Formula, Space group, Method, a-axis length [Å], Cell length b [Å], Cell length c [Å]
C1 Si7, "P1̄, No. 2", r2SCAN meta-GGA, 3.647, 6.369, 12.14